Simulation summary

compound	system	method	remark	energy cost of removal at the easiest site found, with any ligands abstracted from the surface [eV]
Cl-exchanged OH,H-co-terminated Si(100)-(2×1) (one OH and one H per dimer, every OH on the same side of the row) with 3.4 OH per nm² converted to Cl	removal of one surface atom as SiCl2(g), cell area 1.18 nm²	rev-vdW-DF2//r2SCAN+rVV10	not checked against measurements; an upper bound	4.99